Computed values

Q: What does GGA-PBEsol give for niobium phosphide (space group I4<sub>1</sub>md, tetragonal) (-2% axial strain in the [110] direction)?
A: The mean transverse strain is 0.515 %.

Q: What does GGA-PBE give for ordered Cd<sub>0.6</sub>Zn<sub>0.4</sub>O (space group R-3m, rhombohedral) (-1% axial strain in the [0001] direction)?
A: The mean transverse strain is 0.329 %.